Simulation summary

Q: What does HSE06 give for CrV₂Nb₃ (Cmmm) (biaxially strained by +3.6% in the (001) plane, cell otherwise fixed) (remark: without LO-TO splitting)?
A: The highest Γ-point phonon frequency is 265 cm^-1.

Q: What does revPBE0 give for WMoO6 (R3m) (at 6 GPa) (remark: without LO-TO splitting)?
A: The highest Γ-point phonon frequency is 1122 cm^-1.

Q: What does PBEsol give for LaSrPSe (R3m) (remark: without LO-TO splitting)?
A: The highest Γ-point phonon frequency is 241 cm^-1.

Task: estimate the AM05 result for LiCo2Si (Fm-3m) (on the lattice of MnCo2Si) (remark: without LO-TO splitting).
Answer: highest Γ-point phonon frequency 505 cm^-1

Q: What does MACE-MPA-0 (machine-learned potential) give for GaInPSb (P3m1) (remark: without LO-TO splitting)?
A: The highest Γ-point phonon frequency is 316 cm^-1.

Q: What does PBEsol give for Ta2ZrMoP4 (P3m1) (remark: without LO-TO splitting)?
A: The highest Γ-point phonon frequency is 413 cm^-1.

Q: What does PET-OMat-S (machine-learned potential) give for AuPt₃Ca₂ (R-3m) (remark: without LO-TO splitting)?
A: The highest Γ-point phonon frequency is 204 cm^-1.

Q: What does LDA give for Hf3ZrC (Pm-3m) (remark: without LO-TO splitting)?
A: The highest Γ-point phonon frequency is 523 cm^-1.

Task: estimate the HISS result for cubic Laves phase Cr₂Nb ((001) biaxial strain, ε = +0.5%) (remark: without LO-TO splitting).
Answer: highest Γ-point phonon frequency 423 cm^-1

Q: What does PET-OMat-S (machine-learned potential) give for Sn₂MgS₂Se (Immm) (remark: without LO-TO splitting)?
A: The highest Γ-point phonon frequency is 208 cm^-1.

Q: What does HSE06 give for GaTi₂Ge₃ (Amm2) (remark: without LO-TO splitting)?
A: The highest Γ-point phonon frequency is 307 cm^-1.

Q: What does PET-OMAD-S (machine-learned potential) give for Al₂InP₂As (Cm) (remark: without LO-TO splitting)?
A: The highest Γ-point phonon frequency is 432 cm^-1.